Calculated properties

r2SCAN gives orthorhombic barium zirconium trisulfide (Cmcm, #63) a volume of 24.6 Å³/atom.
r2SCAN+rVV10 gives TaFe2As3 (I4/mmm) a volume of 16.6 Å³/atom.
r2SCAN predicts that orthorhombic BaMn₃Se₄ (Pnma, #62) has a volume of 28.2 Å³/atom.
r2SCANh gives rhombohedral Be₁₉B₂C₉ (R3m, #160) a volume of 6.7 Å³/atom.